Computed values

Task: estimate the r2SCAN+U result for inverse weberite ZnFeF$_{5}$·2H$_{2}$O.
Answer: conduction-band density-of-states effective mass 43 m0, effective density of states in the conduction band at 300 K 7.1e+21 cm^-3, gap to the next-higher conduction band in the same spin channel 0.00 eV, m$_{h}$* 3.2 m0, hole density-of-states effective mass 3.8 m0 and 300 K effective density of valence-band states N$_{V}$ 1.8e+20 cm^-3

Q: What does r2SCAN+rVV10 give for C$_{6}$H$_{16}$N$_{2}$O$_{10}$Te$_{2}$V$_{2}$ [P$\bar{1}$]?
A: The conduction-band density-of-states effective mass is 6.6 m0, the effective density of states in the conduction band at 300 K is 4.3e+20 cm^-3, the energy distance from the lowest conduction band to the next is 0.20 eV, the m$_{h}$* is 2.7 m0, the hole density-of-states effective mass is 3.4 m0 and the 300 K effective density of valence-band states N$_{V}$ is 1.6e+20 cm^-3.